Computed values

| crystal | symmetry | functional | hole mass (harmonic mean over directions) [m_e] |
|---|---|---|---|
| MgPtO3 | Cmcm | MVS | 2.165 |